DFT-PBE predicts that SrFeNO2 (P4/mmm, No. 123) has an average DOS within approximately ±0.2 eV of the Fermi level of 0.442 states/eV per atom, a spin polarization near the Fermi level of -2.58 % and a maximum spin magnetic moment on a single atom of 2.142 Bohr magnetons.

DFT (LDA) gives CoNi2Ru (P3m1, No. 156) an average DOS within approximately ±0.2 eV of the Fermi level of 1.339 states/eV per atom, a mean magnitude of the group velocity on the Fermi surface of 2.557 10⁵ m/s, a spin polarization near the Fermi level of -33.81 % and a maximum spin magnetic moment on a single atom of 1.429 Bohr magnetons.

rev-vdW-DF2 predicts that GeSi3C3Sn (P3m1, No. 156) (pressure: 1.5 GPa) has an average DOS within approximately ±0.2 eV of the Fermi level of 0.223 states/eV per atom.

DFT (r2SCAN) gives TiMoSi2 (Pmm2, No. 25) an average DOS within approximately ±0.2 eV of the Fermi level of 0.426 states/eV per atom and a mean magnitude of the group velocity on the Fermi surface of 5.637 10⁵ m/s.

PW91 predicts that tetragonal rutile VO2 (uniaxial strain ε = -1% along [001]) has an average DOS within approximately ±0.2 eV of the Fermi level of 0.489 states/eV per atom, a spin polarization near the Fermi level of 87.25 % and a maximum spin magnetic moment on a single atom of 0.905 Bohr magnetons.

LAK gives MgO2 (I41/amd, No. 141) an average DOS within approximately ±0.2 eV of the Fermi level of 1.418 states/eV per atom.

GFN1-xTB (tight binding) predicts that NbMoS4 (P-6m2, No. 187) (+4.5% biaxial strain parallel to (0001)) has an average DOS within approximately ±0.2 eV of the Fermi level of 0.803 states/eV per atom, an E_strained − E_unstrained of 33.79 meV per atom and a mean biaxial stress (tension positive) of 6.444 GPa.

RPBE predicts that ilmenite AgBiO3 (-1.6% biaxial strain parallel to (0001)) (remark: doubtful) has an average DOS within approximately ±0.2 eV of the Fermi level of 0.203 states/eV per atom.

DFT (LDA) predicts that TiVSi4 (F222, No. 22) (-2% biaxial strain parallel to (100)) has an average DOS within approximately ±0.2 eV of the Fermi level of 0.296 states/eV per atom.

DFT-PBE gives TiTaGe2 (Pmm2, No. 25) (-2% biaxial strain parallel to (100)) an average DOS within approximately ±0.2 eV of the Fermi level of 0.486 states/eV per atom and a mean magnitude of the group velocity on the Fermi surface of 5.335 10⁵ m/s.

LAK gives BaHg2As2 (I4/mmm, No. 139) (uniaxial strain ε = +1.2% along [110]) an average DOS within approximately ±0.2 eV of the Fermi level of 0.314 states/eV per atom.

DFT (LDA) predicts that AgAl (P-6m2) (+0.8% biaxial strain in the (0001) plane) has an average DOS within approximately ±0.2 eV of the Fermi level of 0.245 states/eV per atom, a mean magnitude of the group velocity on the Fermi surface of 9.680 10⁵ m/s, an E_strained − E_unstrained of 0.986 meV per atom and a mean biaxial stress (tension positive) of 1.078 GPa.

DFT-PBEsol predicts that PtNi3Si4 (R3) has an average DOS within approximately ±0.2 eV of the Fermi level of 0.383 states/eV per atom.

DFT (LDA) predicts that CrNbS4 (Cmmm) has an average DOS within approximately ±0.2 eV of the Fermi level of 0.583 states/eV per atom, a spin polarization near the Fermi level of 15.32 % and a maximum spin magnetic moment on a single atom of 1.972 Bohr magnetons.

DFT-PBEsol gives BaN2 (C2/c, No. 15) (uniaxial strain ε = -2.4% along [100]) an average DOS within approximately ±0.2 eV of the Fermi level of 0.474 states/eV per atom, an E_strained − E_unstrained of 1.553 meV per atom and a σ (uniaxial, tension positive) of -1.154 GPa.

DFT-PBEsol gives AgInPb2 (P-6m2, No. 187) an average DOS within approximately ±0.2 eV of the Fermi level of 0.430 states/eV per atom.

rSCAN predicts that RuCoNi (P3m1) (+3% biaxial strain in the (0001) plane) has an average DOS within approximately ±0.2 eV of the Fermi level of 1.255 states/eV per atom, a mean magnitude of the group velocity on the Fermi surface of 2.956 10⁵ m/s, a spin polarization near the Fermi level of -29.13 % and a maximum spin magnetic moment on a single atom of 2.070 Bohr magnetons.

revTPSS predicts that ordered Zr0.5Ti0.5NbSi2 (Pmm2, No. 25) has an average DOS within approximately ±0.2 eV of the Fermi level of 0.496 states/eV per atom.

DFT-PBE gives LiPtGa2 (Fm-3m, No. 225) an average DOS within approximately ±0.2 eV of the Fermi level of 0.232 states/eV per atom and a mean magnitude of the group velocity on the Fermi surface of 10.54 10⁵ m/s.

DFT-PBE predicts that ZrTi2Mo2N5 (C2/m) (-1% biaxial strain in the (001) plane) has an average DOS within approximately ±0.2 eV of the Fermi level of 0.456 states/eV per atom, an E_strained − E_unstrained of 3.964 meV per atom and a mean biaxial stress (tension positive) of -6.005 GPa.

DFT-PBEsol gives NbSb2 (C2/m, No. 12) (-0.8% biaxial strain parallel to (010)) an average DOS within approximately ±0.2 eV of the Fermi level of 0.154 states/eV per atom, an E_strained − E_unstrained of 2.199 meV per atom and a mean biaxial stress (tension positive) of -1.894 GPa.

DFT-PBE predicts that hcp Nb (P63/mmc) has an average DOS within approximately ±0.2 eV of the Fermi level of 1.397 states/eV per atom and a mean magnitude of the group velocity on the Fermi surface of 4.858 10⁵ m/s.

WC gives CaBi2 (Cmcm, No. 63) (remark: doubtful) an average DOS within approximately ±0.2 eV of the Fermi level of 0.401 states/eV per atom.

DFT (r2SCAN) gives TaNbRu2Co2 (Imm2) (-0.5% uniaxial strain along [010]) an average DOS within approximately ±0.2 eV of the Fermi level of 1.303 states/eV per atom, an E_strained − E_unstrained of 0.320 meV per atom and a σ (uniaxial, tension positive) of -1.372 GPa.

DFT (LDA) gives FeCo3Si4 (R3, No. 146) an average DOS within approximately ±0.2 eV of the Fermi level of 0.741 states/eV per atom, a spin polarization near the Fermi level of -14.08 % and a maximum spin magnetic moment on a single atom of 0.145 Bohr magnetons.

DFT (r2SCAN) gives W3Ge2Si4 (Cm, No. 8) (pressure: 8 GPa) an average DOS within approximately ±0.2 eV of the Fermi level of 0.080 states/eV per atom.

optB88-vdW gives ordered Sn0.5Si0.125Ge0.375 (Cm, No. 8) (-1.5% biaxial strain parallel to (001)) an average DOS within approximately ±0.2 eV of the Fermi level of 0.100 states/eV per atom, an E_strained − E_unstrained of 3.836 meV per atom and a mean biaxial stress (tension positive) of -1.393 GPa.

DFT-PBEsol predicts that Pt3NiGe2Si2 (Pm, No. 6) (-1.5% biaxial strain parallel to (001)) has an average DOS within approximately ±0.2 eV of the Fermi level of 0.288 states/eV per atom, an E_strained − E_unstrained of 6.082 meV per atom and a mean biaxial stress (tension positive) of -4.165 GPa.

WC predicts that AuGaAlP3 (P3m1, No. 156) has an average DOS within approximately ±0.2 eV of the Fermi level of 0.323 states/eV per atom.

DFT-PBE gives Sr2HfNbO6 (P4/mmm, No. 123) an average DOS within approximately ±0.2 eV of the Fermi level of 0.232 states/eV per atom.

DFT (LDA) gives Nb2CSi (R-3m) (on the lattice of Mo2CSi) an average DOS within approximately ±0.2 eV of the Fermi level of 0.663 states/eV per atom and a mean magnitude of the group velocity on the Fermi surface of 4.971 10⁵ m/s.

DFT (LDA) gives Ru2Ga (P63/mmc, No. 194) (using the Ni2Ga cell parameters) an average DOS within approximately ±0.2 eV of the Fermi level of 1.198 states/eV per atom.